inverse spinel Zn2SnO4 [P4122], p-type carriers by r2SCAN + spin-orbit coupling -> S at carrier concentration 1e+18 cm⁻³ and T = 900 K 882 μV K⁻¹, S at carrier concentration 1e+19 cm⁻³ and T = 900 K 684 μV K⁻¹, S at carrier concentration 1e+20 cm⁻³ and T = 900 K 485 μV K⁻¹, S at carrier concentration 1e+21 cm⁻³ and T = 900 K 287 μV K⁻¹